formula & symmetry & system & functional & remark & result \\
\hline
low quartz (silica) & - & defect pair of F incorporated on the O sublattice and Hf incorporated on the Si sublattice, spin-polarized, total moment 1 μB at charge state 0 and 0 μB at charge state -1, not the lowest-energy structure but a metastable one at charge state -1 & r2SCAN + one-dimensional multiphonon theory with HSE06 coupling & it has rearranged away from the named sites; one charge is never the lowest (negative U); one vibration describes it poorly; such values missed their lab check badly, and real capture can be far faster & direct MPE electron capture cross section at 300 K (initial charge 0) 4.7e-15 cm² \\
gaseous La(NH2) & - & name: amidolanthanum & G0W0@ωB97X-D3(BJ)//ωB97X-D3(BJ) & not checked against measurements & E$_B$ of occupied level 7 (numbered from the HOMO, degenerate levels grouped) 27.2 eV \\
anatase TiO$_2$ supercell of 16 formula units with 1 Sc and 1 Sb substituting for Ti & - & lowest-energy config. found, stress = 0, SG Pm, ideal anatase axes a ≤ b & PBEsol on r2SCAN+rVV10 geometries & this method missed its lab check & ε$_∞$,aa 6.42; ion-clamped dielectric constant along b 6.36; cc component of the high-frequency dielectric tensor ε$_∞$ 5.93 \\
second intermediate in the H$_3$PO$_4$-assisted hydrolysis of the Si–N bond of Si(NH$_2$)$_3$-NHSiH$_3$ (silicon nitride cluster model) in aqueous solution & - & 3 further explicit waters, etchant at 1 mol/L, associative path; at this point: adduct & ωB97M-V/SMD//B3LYP-D4 & - & Si-O WBO (newly formed bond) 0.69 \\
Ge(100)-(2×1), with one SH and one H on each dimer, and every SH on the same side of the row & - & band of the Ge-S stretch of SH bonded to Ge (one mode per cell) at the reacting site after the step S-H* + MoO2Cl2 → S-MoO2Cl* + HCl, 1.3 nm² cell & DFT-PBEsol & not checked against measurements; the product may have lower forms & IR band intensity per simulation cell (electric field along the surface normal) 4.0 km/mol \\
amorphous In-Ga-Zn oxide (In:Ga:Zn = 3:2:1) & - & Ga atom (bonded to 4 O; 3.36 Å from the defect) at interstitial H (charge -1; as H on metal; nearest metals Ga at 1.7 Å, Zn at 1.7 Å, Ga at 2.4 Å, In at 2.9 Å and In at 2.9 Å) & LAK on r2SCAN geometries & such values missed their lab check; a learned potential made the glass; usually not the lowest form at this charge & ⁷¹Ga quadrupolar coupling constant C_Q 15.9 MHz \\
antipolar orthorhombic (Pbca) ZrO2 with N on 3.12% of the anion sites and Cl on 3.12% of the anion sites & - & Zr$_{32}$O$_{60}$N$_2$Cl$_2$ supercell, zero stress & DFT-PBEsol & not checked against measurements & energy relative to the polar o-phase (Pca2_1) -11.5 meV per formula unit \\
reaction of adsorbed Al(CH$_3$CH(CH$_2$)CH$_3$)3 with adsorbed CuI to Al(CH$_3$CH(CH$_2$)CH$_3$)3I* + Cu* on η2 phase CuAl(001), Al/Cu-terminated, axes b < c < a & - & - & rev-vdW-DF2 & this method puts whole depositions too far uphill; a pose with a barely broken bond is lower & ΔE$_{rxn}$ (species adsorbed separately) 0.63 eV \\
clean (111) surface of Cu & - & reaction C5H5* + H* → CpH (ligand's removal by adsorbed hydrogen; following CpH → C5H5* + H*), 0.88 nm² surface cell & RPBE//r2SCAN+rVV10 & not checked against measurements & activation barrier 1.01 eV; reverse barrier from the adsorbed products 0.74 eV; overall kinetic barrier for reaction and desorption (largest cumulative climb between any state and a later one) 1.01 eV \\
c-boron nitride & - & Mg incorporated on the B sublattice, total magnetic moment 1 μB for q = 0 and 0 μB for q = -1 & DD-r2SCAN & such values missed their lab check & vertical PL energy, conduction band electron captured by the defect at q = 0 5.16 eV; vertical photoionization energy for hole emission from charge state 0 1.52 eV \\
monolayer AlInSSe$_2$ in the α-In$_2$Se$_3$ structure (bottom to top: Se-Al-S-In-Se) & - & uniform polarization switching at frozen lattice from the bottom-fourfold, top-sixfold state, s is the path length over every atom, polar form with fourfold metal below & r2SCAN+rVV10 & not checked against measurements & height of the middle anion above the metals' mean at s = 2.34 Å -0.11 Å; height of the middle anion above the metals' mean at s = 2.63 Å -0.20 Å; height of the middle anion above the metals' mean at s = 3.03 Å -0.31 Å; height of the middle anion above the metals' mean at s = 3.44 Å -0.39 Å; height of the middle anion above the metals' mean at s = 3.82 Å -0.44 Å; height of the middle anion above the metals' mean at s = 4.16 Å -0.47 Å \\
one Ti atom adsorbed on the Ir(111) slab with an applied equibiaxial tensile strain of 3% & - & - & RPBE & the same calculation in r2SCAN+rVV10 missed its lab check on metal adatoms & E$_b$ of the adatom relative to the free atom (negative = bound) -6.426 eV \\
monoclinic HfO2 & P21/c & C on O's site next to interstitial Cu, charge 0, spin 1/2, on the O site with 4 Hf at a mean 2.20 Å, about C1 symmetry, nucleus: Cu with 1 C at 1.87 Å, 2 O at 1.91 to 1.98 Å and 3 Hf at 2.59 to 2.72 Å, part of the defect, 1.87 Å from the atom with the most spin & PBEsol on HSE06 geometries & not checked against measurements; the sign means little, as η is near 1 & copper-63 quadrupolar coupling constant 36.8 MHz \\
m-zirconia & - & F incorporated on the O sublattice, at the O site with 3 Zr neighbors (average distance 2.09 Å), spin moment 0 μB in the +1 charge state and 1 μB in the 0 charge state & DD-r2SCAN + one-dimensional multiphonon theory with HSE06 coupling & from an extrapolated curve; near or past the s-wave limit, so it only shows fast capture; such values missed their lab check badly, and real capture can be far faster & direct MPE electron capture cross section at 300 K (initial charge +1) 1.2e-12 cm² \\
amorphous Ga-Zn-O with Ga:Zn = 2:1 & - & Ga atom (bonded to 4 O at 1.81 to 1.94 Å), defect-free quenched configuration #6 & DFT (r2SCAN) & such values missed their lab check; a learned potential made the glass & ⁷¹Ga quadrupolar coupling constant C_Q 21.6 MHz; quadrupole asymmetry parameter η 0.68 \\
reaction CH3C(C)C(C)CH3* → 2 CH3CC* on Ru/Si-terminated CsCl-type RuSi(110) precovered with 14.4 Si per nm² & - & surface cell area 0.97 nm² & harmonic transition-state theory on r2SCAN+rVV10//rev-vdW-DF2 & the same calculation in rev-vdW-DF2 missed its lab check on clean surfaces' barriers; the surface itself rearranges; the layer rearranges into a higher form than its reference, and a lower one may exist; the barrier may be too low, as DFT didn't follow the whole path & log10 of the forward rate constant in s⁻¹ at 200 °C -21.9; log10 of the forward rate constant in s⁻¹ at 300 °C -15.2; log10 of the forward rate constant in s⁻¹ at 400 °C -10.4 \\
Ga-site-doped GaAs (F-43m) with 6.9×10²⁰ Al atoms per cm³ (3.12% of that sublattice) & - & periodic dopants in charge state q = 0, undoped lattice parameters from r2SCAN, w/o SOC & HSE06 on r2SCAN geometries & not checked against measurements & L-valley energy relative to the conduction band minimum in the undoped host 0.411 eV; change with doping in the height of the L valley above the conduction band edge -0.011 eV \\
short-circuited TiN(111)/Hf$_{0.5}$Zr$_{0.5}$O$_2$(001)/TiN(111) capacitor with a polar Pca2_1 film and Ti-terminated electrodes & - & 8 cation planes thick, ordered alloy, rock-salt TiN strained to fit the film, abrupt single-domain model, polarization counted from cubic fluorite, polarized from bottom to top, with one added O atom between cation planes 1 and 2 from the bottom, one per 79 Å², neutral cell & r2SCAN+rVV10 & not checked against measurements; the film became distorted at an interface & d$_{NN}$(O–Zr) for the added O, after relaxation 2.07 Å; distance from the added O to the nearest O (after relaxation) 2.26 Å; d$_{NN}$(O–Hf) for the added O, after relaxation 2.10 Å \\
amorphous mixed oxide of indium, gallium and zinc in the atomic proportions 1:3:2 & - & In atom (neighbours O at 2.03, 2.07, 2.19, 2.22 and 2.27 Å; nearest metal Ga at 3.05 Å; 2.29 Å from the defect) at an O vacancy (charge +2; the missing O was bonded to 2 In, 1 Ga and 1 Zn; nearest metals Zn at 2.2 Å, In at 2.3 Å, In at 2.3 Å, Ga at 2.9 Å and Ga at 3.2 Å) & DFT (r2SCAN) & not checked against measurements; a learned potential made the glass; without the cell's charged background, about 0.2 eV higher per unit of positive charge; with the core hole its sign may differ & initial-state indium 1s core-electron binding energy minus its mean value in the film without defects 0.41 eV; initial-state contribution to the In 1s binding energy shift, referenced to the same atom with no defect present 0.72 eV \\
titanium carbide (TiC) & #225 & vacancy-mediated Na diffusion, Ti-substitutional, in a pair with V_Ti, rich limits at Δμ$_i$ = 0 or zero vacancy formation energy, whichever is reached first, without other compounds & optB86b-vdW on r2SCAN geometries & the same calculation in r2SCAN missed its lab check; a lower path may be missing; diffusion in real samples may be far faster & diffusion activation energy at the equilibrium vacancy concentration under Ti-rich conditions 7.67 eV; diffusion activation energy at the equilibrium vacancy concentration under C-rich conditions 6.81 eV \\
α-gallium nitride & - & defect pair of Ca incorporated on the Ga sublattice and interstitial Li, most stable configuration of each charge state & hybrid DFT (HSE06) & not checked against measurements & hydrostatic strain-induced shift in formation energy for charge state q = 0 at ΔV/V = -1.5% 295 meV; hydrostatic strain-induced shift in formation energy for charge state q = 0 at ΔV/V = +1.5% -289 meV; change in defect formation energy at -2% biaxial strain in the (001) plane for charge state 0 671 meV; change in defect formation energy at +2% biaxial strain in the (001) plane for charge state 0 -684 meV; E$_{form}$(ε = -1%) − E$_{form}$(ε = 0), uniaxial σ ∥ [100], q = 0, lowest-energy orientation 106 meV; E$_{form}$(ε = +1%) − E$_{form}$(ε = 0), uniaxial σ ∥ [100], q = 0, lowest-energy orientation -122 meV \\
reaction MoCp(CO)2* → Mo(CO)2* + (Cp)* on Mo(110) precovered with 11.4 O per nm² & - & surface cell area 1.75 nm² & harmonic transition-state theory on RPBE//rev-vdW-DF2 & the layer rearranges into a higher form than its reference, and a lower one may exist; the layer has a lower arrangement that the search missed; the barrier may be far too high, as the path may not begin at the reactant's lowest pose; the surface itself rearranges; the saddle is mainly another motion than the bond's breaking & log10 of the reverse rate constant in s⁻¹ at 300 °C, per site at unit coverages 6.0 \\
amorphous InGaZnO$_4$ surface carrying 6.9 × 10¹⁴ OH/cm² & - & band of the rock of SiH2 bonded to two O (mixed with the skeletal bend at SiH2 bonded to two O; one mode per cell) at the reacting site after the step O-H* + O-SiH2(NEt2)* → (O)2SiH2* + HNEt2 (earlier: SiH2(NEt2)2 binds at O-H and loses NEt2 as HNEt2), cell area 1.2 nm² & DFT-PBEsol & such values missed their lab check in r2SCAN+rVV10; one small patch, and a learned potential made the glass; the product may have lower forms & vibrational frequency in the harmonic approximation 659 1/cm \\
bare W(110) & - & one impact of a neutral 50 eV Ar atom, incident at 30° from the normal, on a line that passes 0.55 Å from W at the top and 0.63 Å from W 2.1 Å below the top, slab at 0 K & r2SCAN molecular dynamics & one trajectory, not a mean & reflected Ar kinetic energy 29.90 eV; final-to-initial energy ratio of scattered Ar 59.8 %; θ$_f$ (scattered Ar, from normal) 48 degrees; angular deflection of the scattered argon from its initial direction 112 degrees \\